DFT results

r²SCAN gives In3CuCa3Si2 (P-62m) a permittivity at 633 nm (ε1) of 6.8 and a permittivity at 633 nm (ε2) of 30.
r²SCAN predicts that Sn4Pt (P4/nbm) has a permittivity at 633 nm (ε1) of -15 and a permittivity at 633 nm (ε2) of 33.
r²SCAN predicts that Sn4Zn4Y3 (Immm) has a permittivity at 633 nm (ε1) of 2.6 and a permittivity at 633 nm (ε2) of 22.
r²SCAN predicts that ZrPdZn (Immm) has a permittivity at 633 nm (ε1) of -7.5 and a permittivity at 633 nm (ε2) of 27.